Calculated properties

CrB-type yttrium monosilicide [Cmcm]
functional: DFT-r2SCAN
resistivity at 300 K of a square wire 8 nm wide in r2SCAN: 17.1 μΩ cm
product of density and phonon-limited resistivity at 300 K: 105.8 μΩ cm g/cm³

Al1 Co1 Si1 Tc1 [F-43m]
functional: DFT-PBEsol
volume: 11.9 Å³ per atom

Cu2 Ga1 Sr2 [C2/c]
functional: DFT-r2SCAN
volume: 24.1 Å³ per atom

Cs1 Pb1 Rh3 S2 [R-3m], temperature: 1200
functional: PET-MAD
mean linear thermal expansion from 300 K to 1200 K in dynamics under a universal potential: 17.6 10⁻⁶/K
largest less least expansion among the cell's axes, from 300 K to 1200 K, in dynamics under a universal potential: 25.2 10⁻⁶/K

Ga2BiAs [P-4m2]
functional: r²SCAN+rVV10
volume: 26.8 Å³ per atom

As2 Ba1 [P2_1/c]
functional: r²SCAN+rVV10
energy of formation: -0.99 eV per atom

TcAlGe [P4/nmm]
functional: DFT-r2SCAN
volume: 14.3 Å³ per atom

Br2 S1 Sr2 [P-3m1]
functional: PBEsol's harmonic phonons
shift of the gap at 300 K at a fixed lattice: -313 meV
signed zero-point shift of the gap at a fixed lattice: -168 meV